First-principles data

According to DFT (PBEsol), Pb10Mg2Te3Se6S3 (I4/mmm) has an average volume per atom of 28.0 Å3/atom.
At the DFT (r2SCAN) level, orthorhombic Ga₄Ag₃CuPt₈ (Immm) shows a density of states within about 0.4 eV of the Fermi energy of 0.253 states/eV per atom and an energy relative to the composition-weighted average of Pt₂CuGa and Pt₂AgGa in their I4/mmm forms of -0.988 meV atom⁻¹.
At the DFT (PBEsol) level, a Lu substitutional on La (LuLa) (6-fold site) in monoclinic AgLa₃O₆ (P2/m) (substitution level 1/12) shows an energy of substitution of 0.15 eV.
According to hybrid DFT (HSE06), Ga substituting for Si in a sheet of SiTe (1 in 18) (remark: doubtful) has a workfunction of 4.34 eV.
At the DFT (r2SCAN) level, a Sn substitutional on Zn (SnZn) in tetragonal ZnCu₂GeTe₄ (I-4) (substitution level 1/4) shows an a-axis length of 6.092 angstrom, a unit-cell edge length c of 12.10 angstrom, a ⟨d⟩ from the doped site to its 4 NNs of 2.898 angstrom and a change in cell volume per atom of 3.214 %.
At the DFT (PBEsol) level, a neutral missing Zn atom (VZn) (site 2 of 4) in monoclinic Zn₈LaMg₄ (C2/m) (supercell size: 26 atoms) shows a density of states within about 0.4 eV of the Fermi energy of 0.349 states/eV per atom.
According to DFT (r2SCAN), the (110) cubic PtIrSi surface (F-43m) (8.0 Å slab) has a calculated VBM–CBM gap of 0.00 eV.
At the DFT (r2SCAN) level, Ca2Ni (Pnma) shows an average volume per atom of 29.1 Å3/atom.